Calculated properties

transition-state theory on r²SCAN+rVV10 gives the etch step (*N)(*O)2Si(NH2) + HCl(g) → (*O)2SiCl(NH2) + *NH (HCl breaking the Si-N back bond) on a-Si₂N₂O (1.7 NH₂ nm⁻², 3.4 OH nm⁻², 3.4 NH nm⁻²) (at the Si that starts bonded to O at 1.63, O at 1.64, N at 1.71 and N at 1.72 Å, whose 1.72 Å bond breaks, 1.18 nm² cell) (remark: this method missed its lab check on barriers; its edge-sharing tetrahedra may be unusually reactive; one patch of a glass that a learned potential made; one site of one small amorphous model; the surface is metastable, as it has a lower form) a log10 of the rate of crossing the barrier in s⁻¹ (from the gas at 1 Torr, per free site, 250 °C) of -2.7 and a log10 of the rate of crossing the barrier in s⁻¹ (from the gas at 1 Torr, per free site, 600 °C) of -0.6.
PBEsol ΔSCF on HSE06 geometries gives a Ga atom (bonded to 4 O at 1.82 to 1.90 Å; 3.2 Å from the defect's centre; 3.5 Å into the amorphous InGaZn4O7 from the interface) at an O vacancy with added N (charge +2; spin moment 1 μB; 0.6 Å into the amorphous InGaZn4O7 from the interface) in a stack of a-Al₂O₃/a-InGaZn₄O₇ stack (remark: atoms' shifts narrowly missed their lab check; one small model of the interface; includes a wider rearrangement of the stack) an initial-state part of the Ga 2p shift (relative to the mean line inside the amorphous InGaZn4O7 without the defect) of 0.46 eV and a final-state (screening) part of the Ga 2p shift (relative to the mean line inside the amorphous InGaZn4O7 without the defect) of -0.04 eV.